First-principles data

RPBE gives rutile TiO₂ in P4₂/mnm (remark: doubtful: it includes the strain energy of another functional's geometry) an E_form of -2.85 eV per atom. Measurements on it find a formation enthalpy of -225.7 kcal/mol (rutile).
LDA gives the (100) face of tetragonal HfO₂ (5.3 Å thick) an ionization potential (IP) of 4.81 eV.